Calculated properties

Q: What does r2SCAN+rVV10 give for KBiSnI6 in #149?
A: The size of the Bi NMR quadrupolar coupling CQ is 4.36 MHz, the highest Bi NQR frequency is 0.727 MHz, the EFG Vzz (Sn) is 0.077 ×10²¹ V/m², the η of the EFG at Sn is 0.00, the EFG Vzz (I) is -31.4 ×10²¹ V/m² and the η of the EFG at I is 0.78.

Task: estimate the r2SCAN+rVV10 result for CsTlGeO2Se in P-1.
Answer: per-atom electron population of the occupied Cs(5p) states 5.9, centroid of the occupied Cs 5p PDOS (E_VBM = 0) -8.08 eV, per-atom electron population of the occupied Tl(6s) states 1.8, centroid of the occupied Tl 6s PDOS (E_VBM = 0) -4.22 eV, per-atom electron population of the occupied Tl(6p) states 0.8 and centroid of the occupied Tl 6p PDOS (E_VBM = 0) -2.40 eV

Q: What does r2SCAN give for CaCu2SiS4 in #121?
A: The first-order pressure coefficient of the electronic gap is -54.4 meV/GPa, the calculated derivative of the band gap with respect to ln V is 3.15 eV and the K is 57.9 GPa.

Task: estimate the r2SCAN result for LiGaCl4 (lithium tetrachlorogallate) in #14.
Answer: 44 component of the elastic stiffness tensor in Voigt notation 6.2 GPa, 55 component of the elastic stiffness tensor in Voigt notation 8.0 GPa, 66 component of the elastic stiffness tensor in Voigt notation 5.3 GPa, 15 component of the elastic stiffness tensor in Voigt notation 2.0 GPa, 25 component of the elastic stiffness tensor in Voigt notation -0.9 GPa and 35 component of the elastic stiffness tensor in Voigt notation -0.1 GPa